W2CoPt2Ni [P4mm] | PBEsol | elastic constant C13 209.7 GPa | elastic constant C33 370.7 GPa | elastic constant C44 180.5 GPa | largest spin moment on one atom 1.812 μB | Poisson's ratio (Hill average) 0.289 | longitudinal speed of sound in a polycrystal 5.120 km/s
Ag2AlGaS4 [I-42m] | r2SCAN | elastic constant C13 59.30 GPa | elastic constant C33 103.0 GPa | elastic constant C44 25.23 GPa | Poisson's ratio (Hill average) 0.359 | longitudinal speed of sound in a polycrystal 4.815 km/s | transverse speed of sound in a polycrystal 2.259 km/s
CrCoAl [I4mm] | PBEsol | elastic constant C13 164.4 GPa | elastic constant C33 257.5 GPa | elastic constant C44 181.8 GPa | Poisson's ratio (Hill average) 0.255 | longitudinal speed of sound in a polycrystal 7.431 km/s | transverse speed of sound in a polycrystal 4.259 km/s
PtAl [P63/mmc] | r2SCAN | elastic constant C13 105.9 GPa | elastic constant C33 391.7 GPa | elastic constant C44 83.86 GPa | Poisson's ratio (Hill average) 0.383
BaCdO2 [P4/mmm] | r2SCAN | elastic constant C13 59.45 GPa | elastic constant C33 169.6 GPa | elastic constant C44 42.81 GPa | Poisson's ratio (Hill average) 0.304 | longitudinal speed of sound in a polycrystal 4.706 km/s | transverse speed of sound in a polycrystal 2.497 km/s
NbIr2 [P6/mmm] | HSE06 | elastic constant C13 142.9 GPa | elastic constant C44 61.57 GPa | Poisson's ratio (Hill average) 0.374 | longitudinal speed of sound in a polycrystal 4.926 km/s | transverse speed of sound in a polycrystal 2.211 km/s | elastic Debye temperature 298.6 K
MgSnCl6 [P312] | PBEsol | elastic constant C13 22.59 GPa | elastic constant C33 65.21 GPa | elastic constant C44 20.00 GPa | Poisson's ratio (Hill average) 0.269 | longitudinal speed of sound in a polycrystal 4.312 km/s | transverse speed of sound in a polycrystal 2.425 km/s
VNi2 [I4/mmm] | HSE06 | elastic constant C13 157.6 GPa | elastic constant C33 394.1 GPa | elastic constant C44 94.06 GPa | Poisson's ratio (Hill average) 0.349